1. ZnAg2Ca3 (100) surface (space group Cmmm), 10.2 Å thick layer: r²SCAN (remark: doubtful: it includes the strain energy of another functional's geometry) E_surf 0.64 J/m2
2. GaIn4PAs4 (010) surface (space group Cm), 4.2 Å thick layer: PBEsol E_surf 0.48 J/m2